DFT results

crystal; symmetry; system; method; remark; work function [eV]
Fe3CoB2; Fmm2, no. 42; (110) slab, 7.0 Å thick film; DFT-LDA; -; 4.8
VSn2S2Se4; C2/m, no. 12; 2D sheet, 1-layer; MS2; -; 5.8
Ni3Sn4; C2/m, no. 12; (110) slab, 11.6 Å thick film; DFT (PBE); -; 4.4
Ni2In3; P-3m1, no. 164; (0001) slab, 5.3 Å thick film; DFT (PBEsol); -; 4.3
Ni2P2As3F3; Cm, no. 8; 2D sheet, 1-layer; rev-vdW-DF2; doubtful; 4.8
alpha-Sr2VO4; I4/mmm; (001) surface, 6.3 Å film; HSE06 hybrid DFT; doubtful: this k-mesh is coarse for a metal; 2.2
L11 NiCu; R-3m; (10-10) surface, 3.6 Å film; DFT (PBEsol); -; 5.0
CuSnS2; P4mm, no. 99; 2D sheet, 2 layers thick; DFT-LDA; doubtful; 5.7
CuAl2-type CrSb2; I4/mcm, no. 140; (101) slab, 6.5 Å thick film; DFT-LDA; -; 4.7
Ir2GaPb; P-6m2, no. 187; (11-20) slab, 7.9 Å thick film; optB88-vdW; -; 4.8
FeNiZnSn; P4mm; (110) surface, 8.6 Å film; DFT (PBE); -; 4.3
HfNbC2; P-6m2, no. 187; (11-20) slab, 6.4 Å thick film; DFT (PBEsol); -; 3.7